Simulation summary

tetragonal CaYSe₂ (P4/mmm, tetragonal) by hybrid DFT (HSE06) -> elastic constant C33 161.5 GPa, elastic constant C44 30.97 GPa, Poisson's ratio (Hill average) 0.238
trigonal Hf₂Ni₃CuAl₂ (P3m1, trigonal) by DFT (PBEsol) -> elastic constant C33 280.5 GPa, elastic constant C44 73.02 GPa, Poisson's ratio (Hill average) 0.286, longitudinal speed of sound in a polycrystal 5.355 km/s, transverse speed of sound in a polycrystal 2.932 km/s, elastic Debye temperature 401.7 K
tetragonal VRhNi₂ (P4/mmm, tetragonal) by DFT (PBEsol) -> elastic constant C33 376.0 GPa, elastic constant C44 168.8 GPa, Poisson's ratio (Hill average) 0.284, longitudinal speed of sound in a polycrystal 6.639 km/s, transverse speed of sound in a polycrystal 3.645 km/s, elastic Debye temperature 533.6 K
tetragonal Mg₃Ir₂Ag (P4/mmm, tetragonal) by DFT (PBEsol) -> elastic constant C33 164.4 GPa, elastic constant C44 74.03 GPa, Poisson's ratio (Hill average) 0.299, longitudinal speed of sound in a polycrystal 4.351 km/s, transverse speed of sound in a polycrystal 2.329 km/s, elastic Debye temperature 310.5 K
tetragonal Pd₂AuGa₂ (P4/mbm, tetragonal) by DFT (PBEsol) -> elastic constant C33 185.9 GPa, elastic constant C44 56.72 GPa, Poisson's ratio (Hill average) 0.386, longitudinal speed of sound in a polycrystal 4.192 km/s, transverse speed of sound in a polycrystal 1.808 km/s, elastic Debye temperature 246.1 K
trigonal CsYCdBr₆ (P312, trigonal) by DFT (PBEsol) -> elastic constant C33 11.93 GPa, elastic constant C44 4.86 GPa, Poisson's ratio (Hill average) 0.343, longitudinal speed of sound in a polycrystal 2.193 km/s, transverse speed of sound in a polycrystal 1.072 km/s, elastic Debye temperature 105.2 K
rhombohedral VZn₃Ga₃ (R3̄m, rhombohedral) by HSEsol -> elastic constant C33 189.5 GPa, elastic constant C44 48.15 GPa, Poisson's ratio (Hill average) 0.250, longitudinal speed of sound in a polycrystal 5.285 km/s, transverse speed of sound in a polycrystal 3.050 km/s, elastic Debye temperature 405.9 K
tetragonal ScFeSi (P4/nmm, tetragonal) by DFT (PBEsol) -> elastic constant C33 183.6 GPa, elastic constant C44 46.37 GPa, Poisson's ratio (Hill average) 0.282, longitudinal speed of sound in a polycrystal 6.652 km/s, transverse speed of sound in a polycrystal 3.668 km/s, elastic Debye temperature 492.1 K
tetragonal MgSc₄Al₅ (P4/mmm, tetragonal) by DFT (PBEsol) -> elastic constant C33 79.06 GPa, elastic constant C44 83.46 GPa, Poisson's ratio (Hill average) 0.262, longitudinal speed of sound in a polycrystal 6.588 km/s, transverse speed of sound in a polycrystal 3.741 km/s, elastic Debye temperature 465.7 K
Sr3Ca5 (R-3m) by DFT (PBEsol) -> elastic constant C33 32.34 GPa, elastic constant C44 6.86 GPa, Poisson's ratio (Hill average) 0.287, longitudinal speed of sound in a polycrystal 3.454 km/s, transverse speed of sound in a polycrystal 1.887 km/s, elastic Debye temperature 176.7 K
tetragonal Ti₃TaRu₄ (P4/mmm, tetragonal) by DFT (PBEsol) -> elastic constant C33 432.5 GPa, elastic constant C44 95.61 GPa, Poisson's ratio (Hill average) 0.302, longitudinal speed of sound in a polycrystal 6.092 km/s, transverse speed of sound in a polycrystal 3.241 km/s, elastic Debye temperature 442.6 K
tetragonal Ta₅W₄Pd (P4/mmm, tetragonal) by DFT (PBEsol) -> elastic constant C33 368.4 GPa, elastic constant C44 65.39 GPa, Poisson's ratio (Hill average) 0.364, longitudinal speed of sound in a polycrystal 4.479 km/s, transverse speed of sound in a polycrystal 2.068 km/s, elastic Debye temperature 272.3 K
tetragonal HfZrTa₂Si₂ (I4mm, tetragonal) by DFT (PBEsol) -> elastic constant C33 351.8 GPa, elastic constant C44 88.48 GPa, Poisson's ratio (Hill average) 0.324
RbTlZn2Sb2 (P-3m1) by DFT (PBEsol) -> elastic constant C33 29.84 GPa, elastic constant C44 13.66 GPa, Poisson's ratio (Hill average) 0.262, longitudinal speed of sound in a polycrystal 2.973 km/s, transverse speed of sound in a polycrystal 1.689 km/s, elastic Debye temperature 179.5 K
hexagonal Nb₄AlGeC₂ (P6̄m2, hexagonal) by hybrid DFT (HSE06) -> elastic constant C33 302.9 GPa, elastic constant C44 169.8 GPa, Poisson's ratio (Hill average) 0.257
tetragonal CrRu₂Zn (P4/mmm, tetragonal) by DFT (PBEsol) -> elastic constant C33 284.8 GPa, elastic constant C44 139.1 GPa, Poisson's ratio (Hill average) 0.344
tetragonal SrAu₂ZnGa (I4̄m2, tetragonal) by DFT (PBEsol) -> elastic constant C33 98.54 GPa, elastic constant C44 25.20 GPa, Poisson's ratio (Hill average) 0.402, longitudinal speed of sound in a polycrystal 3.180 km/s, transverse speed of sound in a polycrystal 1.285 km/s, elastic Debye temperature 156.9 K
tetragonal Rh₄Pt₅ (I4/mmm, tetragonal) by DFT (PBEsol) -> elastic constant C33 413.0 GPa, elastic constant C44 144.0 GPa, Poisson's ratio (Hill average) 0.320, longitudinal speed of sound in a polycrystal 5.033 km/s, transverse speed of sound in a polycrystal 2.591 km/s, elastic Debye temperature 355.5 K
rhombohedral Na₄InRh₃Se₈ (R3̄m, rhombohedral) by DFT (PBEsol) -> elastic constant C33 62.28 GPa, elastic constant C44 21.22 GPa, highest zone-centre vibration of the computed cell 237.2 cm⁻¹, energy of mixing from NaRhSe2 and NaInSe2 in the R-3m structure 15.66 meV/atom, Poisson's ratio (Hill average) 0.280, longitudinal speed of sound in a polycrystal 3.970 km/s
K3Ag3Sb2 (R-3m) by DFT (PBEsol) -> elastic constant C33 41.17 GPa, elastic constant C44 11.95 GPa, Poisson's ratio (Hill average) 0.286, longitudinal speed of sound in a polycrystal 2.792 km/s, transverse speed of sound in a polycrystal 1.528 km/s, elastic Debye temperature 163.5 K
tetragonal Ti₂Co₃Ni₄Al₅ (P4mm, tetragonal) by DFT (PBEsol) -> elastic constant C33 253.6 GPa, elastic constant C44 111.7 GPa, Poisson's ratio (Hill average) 0.312
tetragonal PtNi₂CuAl₄ (P4mm, tetragonal) by DFT (PBEsol) -> elastic constant C33 199.8 GPa, elastic constant C44 106.7 GPa, Poisson's ratio (Hill average) 0.342, longitudinal speed of sound in a polycrystal 5.563 km/s, transverse speed of sound in a polycrystal 2.725 km/s, elastic Debye temperature 390.9 K
tetragonal MgZrNi₂Bi₂ (I4̄2d, tetragonal) by DFT (PBEsol) -> elastic constant C33 180.9 GPa, elastic constant C44 52.65 GPa, Poisson's ratio (Hill average) 0.264, longitudinal speed of sound in a polycrystal 4.348 km/s, transverse speed of sound in a polycrystal 2.463 km/s, elastic Debye temperature 301.9 K
trigonal In₂GeSTe₂ (P3m1, trigonal) by DFT (r2SCAN) -> elastic constant C33 23.92 GPa, elastic constant C44 15.29 GPa, Poisson's ratio (Hill average) 0.303, longitudinal speed of sound in a polycrystal 2.837 km/s, transverse speed of sound in a polycrystal 1.508 km/s, elastic Debye temperature 166.6 K